DFT results

Calculations on molybdenum incorporated on the ruthenium sublattice at the Σ5 (310) symmetric tilt grain boundary about [001] in CsCl-type RuAl (number of solute atoms per unit GB area = 1.18 nm⁻²) with DFT (r2SCAN) yield a shortest Mo–Ru interatomic distance of 2.49 Å, a shortest Mo–Al interatomic distance of 2.53 Å, a Bader charge of the Mo solute of 0.16 e and a normal expansion relative to the clean grain boundary of 0.03 Å. With DFT (r2SCAN), we obtain for Mo at the (20-21)[1-210] symmetric tilt grain boundary in hcp Ru (substituting for Ru, 4.18 solute atoms per nm²) a shortest Mo–Ru interatomic distance of 2.69 Å, a minimum Mo–Mo separation of 2.70 Å, a Bader charge of the Mo solute of 0.69 e and a normal expansion relative to the clean grain boundary of 0.04 Å.